Computed values

According to one-shot HSE06 on r²SCAN+rVV10 orbitals and geometries, an unsupported 5-cation-layer Hf0.5Zr0.5O2 (111) slab cleaved from the monoclinic P21/c phase (alternating planes of hafnium and zirconium, uptake of 1 NH3 per 49 Å² cell on each face) (remark: not checked against measurements; sensitive to the arrangement of H; the k-mesh can miss a band edge) has a depth of the bulk conduction band minimum below the mean vacuum level of the two faces of 1.38 eV.